DFT results

the reaction cyclo[CH2CH2CH2CH2CH2]* → cyclo[CH2CH2CH2CH2CH]* + H* on Ru/Si-terminated CsCl-type RuSi(110)
functional: RPBE//rev-vdW-DF2
remark: the reactant is unbound in this method, so this means little
activation barrier from the adsorbed reactant: 1.27 eV

bare W(110), reaction Mo(NtBu)2(NMe2)2 → Mo(NtBu)(NMe2)2* + NtBu* (Mo(NtBu)2(NMe2)2 = bis(tert-butylimido)bis(dimethylamido)molybdenum) at a full inhibitor layer of aniline (bound by aniline → C6H6N* + ½ H2; 2.0 per nm²), 1.48 nm² cell, gas at 10 Pa
functional: transition-state theory on optB88-vdW//r²SCAN+rVV10
remark: not checked against measurements; an unconfirmed saddle; with estimated vibrations
log10 of the rate constant of the reaction from the adsorbed state in s⁻¹ (250 °C): -14.1